First-principles data

BiInO$_8$V$_2$ (space group P2/c), superlattice with a 2 + 2 repeat | vdW-DF-cx | hole conductivity effective mass (directional harmonic mean): 0.954 mₑ
AsPRb$_2$Zn$_2$ (space group P-3m1), superlattice with a 2 + 2 repeat | HSEsol | calculated electronic band gap: 1.09 eV